Computed values

crystal	symmetry	functional	energy relative to the composition-weighted average of GaAl2N3 and InAl2N3 in their Cm forms [meV per atom]
InGaAl4N6	Cm	GGA-PBEsol	14.62